Computed values

At the r2SCAN+rVV10 level, the reaction Mo(CO)6 → MoC6O6(NH2)* (in which the surface's Si-N bond parts, with what it took from the surface in brackets) at a full inhibitor layer of butylamine (bound by BuNH2 → C4H11N*; 1.7 per nm²), less one molecule per cell, on amorphous Si₃N₄ surface with 4.3 NH₂ nm⁻² and 4.3 NH nm⁻² (supercell area of 1.16 nm²) (remark: one patch of a glass that a learned potential made; the slab has a lower form) shows a dTS(O–Si), reacting atoms of 2.15 Å, a dTS(C–N), reacting atoms of 1.47 Å and a dTS(Si–N), reacting atoms of 2.02 Å.
According to B3LYP-D4/C-PCM, the intermediate in the aqueous cleavage of the Si-O bond of Si-OH at a corner of the cube Si8O12, whose other corners bear H (a cluster model of SiO2) by HF2⁻ (3 further explicit waters, etchant at 1 mol/L, associative path; at this point: adduct) has a Si–O distance to the leaving group of 1.774 Å, a new Si–F bond length of 1.826 Å and a bond angle between the newly attached and departing groups of 179 deg.
According to r2SCAN ΔSCF, an O atom (neighbours In at 2.06 Å (which has 5 O), In at 2.10 Å (5 O), In at 2.13 Å (5 O); 2.61 Å from the defect) at an O vacancy (charge 0; the missing O was bonded to 2 In and 2 Ga; nearest metals Ga at 1.5 Å, Ga at 1.7 Å, In at 2.3 Å, In at 2.4 Å and Ga at 3.4 Å) in amorphous 4:1:1 indium-gallium-zinc oxide (remark: not checked against measurements; a learned potential made the glass; the structure isn't a minimum in HSE06) has an O 1s core-level binding energy shift relative to the O average in the defect-free film of -0.13 eV.
At the ωB97M-V/SMD//B3LYP-D4 level, the second transition state in the aqueous oxidation of the Ge-Si bond of GeH(GeH3)(SiH3)-SiH3 (a cluster model of SiGe) by H2O2 (3 further explicit waters, etchant at 1 mol/L, multistep oxidation; at this point: Ge-O forms and O-O breaks) shows an IAO partial charge of the central Ge of -0.43 e, a leaving Si atom charge (IAO) of 1.02 e and a Ge-O WBO (bond being formed) of 0.11.
At the r2SCAN on HSE06 geometries level, the Fᵢ-Hᵢ associate in GaN (charge +1, spin 1/2, about C1 symmetry, nucleus: Ga with 4 N at 1.90 to 1.94 Å, 1.9 Å from the atom with the most spin) (remark: a lower, rearranged state exists; the isotropic part lacks core polarization; in a test radical the isotropic part was over 25% off the all-electron value) shows a ⁶⁹Ga isotropic hyperfine coupling of -85.6 MHz and a ⁶⁹Ga anisotropic hyperfine parameter b (A∥ = a + 2b) of 3.39 MHz.
At the r2SCAN level, vacancy-mediated Cu diffusion in hexagonal CMo (P6̄m2, No. 187) (replacing carbon, with a carbon-site vacancy as its partner) (remark: this method missed its lab check) shows an extrinsic diffusion activation energy (fixed vacancy concentration) of 1.69 eV.
According to r2SCAN, an O atom (bonded to 3 In and 1 Ga at 2.01 to 2.27 Å) in amorphous 3:1:1 indium-gallium-zinc oxide (melt-quench model no. 3, without defects) (remark: such values missed their lab check; a learned potential made the glass) has a ¹⁷O QCC (C_Q) of 2.82 MHz and an electric field gradient asymmetry parameter of 0.38.
At the B2GP-PLYP-D3(BJ)//ωB97X-D3(BJ) level, the gas-phase ion-pair formation e⁻ + MoCl(NCMe)2 → MoCl(NCMe)⁻ + MeCN⁺ + e⁻ (NCMe: acetonitrile) (remark: not checked against measurements) shows a thermochemical threshold at 0 K of 11.78 eV.
At the PBEsol level, Gd-doped polar orthorhombic ZrO₂ (Pca2₁) with Gd on 12.5% of cation sites and charge-compensating vacancies on 3.12% of O sites (zero stress, single Zr₂₈Gd₄O₆₂ SQS, single domain, axis 1 ∥ long axis, axis 3 ∥ P (fluorite reference)) (remark: not checked against measurements; a more distorted form of the stress-free polar phase is lower) shows a stiffness tensor element c11 of 323 GPa, a stiffness tensor element c22 of 348 GPa, a stiffness tensor element c33 of 360 GPa, a stiffness tensor element c23 of 132 GPa, a stiffness tensor element c13 of 119 GPa and a stiffness tensor element c12 of 138 GPa.
According to DD-PBE0 on HSE06 geometries, the Nᵢ-Oᵢ associate in Si (charge 0, spin 1/2, about Cs symmetry, nucleus: Si with 1 N at 1.75 Å and 3 Si at 2.32 to 2.42 Å, 2.72 Å from the atom with the most spin) (remark: this charge is never the stable one; the isotropic part lacks core polarization) has an isotropic part of the ²⁹Si hyperfine tensor of -36.7 MHz and a ²⁹Si dipolar hyperfine coupling T (A∥ = a_iso + 2T) of -1.41 MHz.
According to HSE06, ZrO₂ (polar orthorhombic, Pca2_1) co-doped with Al on 3.12% and Gd on 3.12% of cation sites, with charge-compensating vacancies on 1.56% of the O sublattice (zero stress, single Zr₃₀AlGdO₆₃ SQS, single domain, axis 1 ∥ long axis, axis 3 ∥ P (fluorite reference)) (remark: not checked against measurements) has a stiffness tensor element c11 of 302 GPa, a stiffness tensor element c22 of 386 GPa, a stiffness tensor element c33 of 386 GPa, a stiffness tensor element c23 of 129 GPa, a stiffness tensor element c13 of 89 GPa and a stiffness tensor element c12 of 120 GPa.
According to r2SCAN+rVV10, α-PbO2-type TiO2 with 2 Ca for Ti and 2 O vacancies in 8 formula units (stress-free P1 structure, lowest-energy arrangement identified) (remark: not checked against measurements; the α-PbO2-type cell is probably only metastable; the α-PbO2-type cell is partly reconstructed; the α-PbO2-type cell's phonons weren't tested) has an average Ca bond length of 2.334 Å, an effective coordination number (ECN) of calcium of 6.2, an average Ti bond length of 1.896 Å and an effective coordination number (ECN) of titanium of 4.8.
At the PBEsol ΔSCF on r2SCAN+rVV10 geometries level, an N atom (bonded to 2 C and Sn; one of 2 alike) of intact adsorbed Sn(NMe2)4 on Ir(111), with a quarter layer of O in fcc hollows (2×2) (coverage 0.98 per nm²) (remark: not checked against measurements; partly dissociated, with a bond stretched by over 18%) shows a N 1s binding energy shift with respect to N bound to 2 C and one Sn in gas-phase TDMASn after adding the work function of the adsorbate-free surface of -0.30 eV.
At the RPBE//r2SCAN+rVV10 level, the reaction MoF6 → MoF5* + F* (dissociative adsorption) on bare Al₂O₃(0001) (α phase) (surface supercell of 1.37 nm²) (remark: not checked against measurements; the path was followed in a higher electronic state; the surface has already gained unpaired spins) shows an adsorption energy prior to reaction, negative for binding of -0.69 eV.
At the r2SCAN level, Ag at an Ta site in a-Ta₄N (unweighted average over sites) (remark: not checked against measurements; a learned potential made the glass) shows an E_sub (vs. bulk Ag and bulk Ta) of 1.85 eV.
At the HSE06 level, an in-layer sulfur interstitial in freestanding single-layer 2H-WS₂ biaxially stretched by 2% shows a preferred charge state when the Fermi level lies at the middle of the band gap of 0.00 e, a stable charge state, max. of 1 e and a q_min (stable charge states) of 0.00 e.
According to transition-state theory on r2SCAN+rVV10, the etch step *Ni + *Cl → NiCl(g) (the Ni is an adatom, and takes Cl from the terrace) on NiAl(110) at a terrace Cl density of 1.1 per nm² (cell area 0.92 nm²) (remark: not checked against measurements; another form of the site takes a further ligand with no barrier; the products lie above the transition state) has a log10(k/s⁻¹) for barrier crossing at 25 °C of 11.9.
According to optB88-vdW//rev-vdW-DF2, the ligand dissociation step Ru[C(CH2)3](CO)(ad) → Ru(CO)(ad) + C(CH2)3(ad) at the (101̄1) face of Ru (tmm: trimethylenemethane) (remark: this method puts whole depositions too far uphill) has a ΔrE for separately adsorbed species of -0.08 eV.
According to r2SCAN, the Al_Mg-Hᵢ associate in MgO (most stable geometry for each charge state) (remark: the pair may not be bound; not checked against measurements) has a relaxation volume (charge state +2, electron reservoir at the VBM) of 3.1 Å³, a relaxation volume for q = +2, EF at the CBM of 22.7 Å³, a formation energy shift per percent of tensile biaxial (001) strain, q = +2, at EF = EV of -45 meV/%, a rate of change of the formation energy with uniaxial-stress tensile strain along [110], q = +2, Fermi energy at the valence band edge, lowest value over orientations of -43 meV/% and a strain coefficient of the formation energy (tension positive) for uniaxial loading along [110] with free lateral relaxation, most positive over orientations, charge +2, Fermi level at EV of 0 meV/%.
At the r2SCAN+rVV10 level, a t-ZrO₂ (001) slab in vacuum (P42/nmc, 6 cation layers) (4 adsorbed H₂O per face per 26 Å² surface unit cell, indices based on a 3.6 × 3.6 × 5.2 Å unit cell) (remark: not checked against measurements; it may have no barrier to the lower form; only metastable) shows an average bond length d_avg of surface O coordinated to 2 metal atoms of 2.03 Å, an average Bader charge on surface O atoms bonded to 2 cations of -1.27 e, an average bond length d_avg of surface O coordinated to 4 metal atoms of 2.23 Å, an average Bader charge on surface O atoms bonded to 4 cations of -1.34 e, an average bond length of surface OH bridging 2 metal atoms of 2.26 Å and a mean QTAIM charge of surface OH with 2 nearest-neighbour cations of -0.70 e.
According to transition-state theory on CCSD(T)//PBE0-D3(BJ), the gas-phase reaction Pt(MeCp)Me3 + NH3 → PtMe3(NH2) + MeCpH (remark: not checked against measurements; the saddle lies below the separated products; the barrier from the reactants' complex may be much higher) has a base-10 logarithm of the per-molecule reaction rate in s⁻¹ at 200 °C and p(co-reactant) = 100 Pa of -11.7, a base-10 logarithm of the per-molecule reaction rate in s⁻¹ at 300 °C and p(co-reactant) = 100 Pa of -9.3 and a base-10 logarithm of the per-molecule reaction rate in s⁻¹ at 400 °C and p(co-reactant) = 100 Pa of -7.6.
At the ωB97M-V/C-PCM//B3LYP-D4 with no outer waters level, the complex formation step CH₄N₂S + [In(H₂O)₆]³⁺ ⇌ [In(CH₄N₂S)(H₂O)₅]³⁺ + H₂O in aqueous medium (ligand, in any protonation state: thiourea) (remark: the same calculation in ωB97M-V/SMD missed its lab check) shows a binding constant expressed as log10 K at 25 °C of 5.9.
At the r2SCAN+rVV10//rev-vdW-DF2 level, atomic Cl adsorbed on Si-terminated Mo3Si(110) precovered with 3.0 C6H6 per nm² (2.03 nm² cell) (remark: the same calculation in rev-vdW-DF2 missed its lab check on clean surfaces; the clean surface's cell may differ in width) shows an adsorption energy penalty vs. the clean surface (positive = weaker binding) of -0.15 eV.
At the B2GP-PLYP-D3(BJ)//ωB97X-D3(BJ) level, the gas-phase DI channel e⁻ + Si(O)H → 2e⁻ + SiH⁺ + O (remark: not checked against measurements) shows a thermochemical threshold at 0 K of 13.88 eV.
At the ωB97M-V//ωB97X-D3(BJ) level, gaseous Ge(OH)(dmamp) (name: (1-dimethylamino-2-methyl-2-propoxo)(hydroxo)germanium) (remark: not checked against measurements; the ion is at best metastable; a dipole-bound anion wouldn't show in this basis) shows an EA_ad (rearranged anion structure) of -0.35 eV.
At the r2SCAN+rVV10 level, a free-standing (110) film of 6 cation layers cut from tetragonal (P42/nmc) Hf0.5Zr0.5O2 (indexed on a 3.6 × 3.6 × 5.2 Å cell, Hf and Zr in alternate planes, 2×1 cell, bare, held to its symmetry) (remark: not checked against measurements; keeps its phase only while its symmetry is held) shows a mean cation q_Bader (cation layer 1 from the surface, two-face average) of 2.60 e, a mean cation q_Bader (cation layer 2 from the surface, two-face average) of 2.67 e and a mean cation q_Bader (cation layer 3 from the surface, two-face average) of 2.67 e.
According to LDA + Kubo-Greenwood on PBEsol geometries, randomly placed B atoms on C sites in TaC (Fm-3m) (12.0 per 100 lattice sites, or 24% of the C sites, atoms at rest, averaged over directions) (remark: not checked against measurements) has an electrical resistivity in the T → 0 limit of 9.2 μΩ-cm and a concentration-normalised residual resistivity of the defects of 0.77 μΩ cm per % of sites.
At the r2SCAN+rVV10 level, Al₀.₇₅Sc₀.₂₅N with 18.8% cation-site Ti doping compensated by 6.25% cation-site vacancies in the layered-hexagonal (h-BN-type) phase, layers held planar (relaxed lattice parameters and positions (zero stress), one Al₂₄Sc₁₂Ti₉N₄₈ SQS, no configurational averaging) shows a volume per cation site of 21.86 Å³ and a c/a of 1.250.
According to optB88-vdW//r2SCAN+rVV10, MoO2Cl2 adsorbed on a full inhibitor layer of pivalic acid (bound by tBuCOOH + OH* → C5H9O2* + H2O; 2.8 per nm²), less one molecule per cell, on amorphous SiO2 with 4.1 OH per nm² (1.45 nm² cell) (remark: not checked against measurements; one patch of a glass that a learned potential made; the slab has a lower form) has a molecular E_ads, negative for exothermic adsorption of -0.74 eV.
According to transition-state theory on r2SCAN-D4//PBE0-D3(BJ), the gas-phase reaction GeCl3(OEt) → GeCl3(OH) + C2H4 (remark: not checked against measurements) has a log10 k_uni (s⁻¹) in the high-pressure limit at 200 °C of -11.3, a log10 k_uni (s⁻¹) in the high-pressure limit at 300 °C of -6.9 and a log10 k_uni (s⁻¹) in the high-pressure limit at 400 °C of -3.8.
At the rev-vdW-DF2 level, AlCl(ads) on CoAl(110), mixed Al–Co termination (A = 0.91 nm²) shows a Φ(θ = 8.8 nm⁻²) of 4.91 eV, a Bader net charge per adsorbed species (mean) at 8.8/nm² of 0.85 e, a Φ(θ = 9.9 nm⁻²) of 4.94 eV and a Bader net charge per adsorbed species (mean) at 9.9/nm² of 0.77 e.
According to HSE06 on r2SCAN geometries, an O atom (bonded to 2 In and 1 Ga; 3.81 Å from the defect) at an O vacancy (charge +2; the missing O was bonded to 2 In and 1 Ga; nearest metals Ga at 2.4 Å, In at 2.6 Å, Ga at 3.2 Å, In at 3.3 Å and Zn at 3.4 Å) in amorphous 3:1:2 indium-gallium-zinc oxide (remark: such values missed their lab check; a learned potential made the glass; the sign means little, as η is near 1) has a ¹⁷O QCC (C_Q) of 5.83 MHz.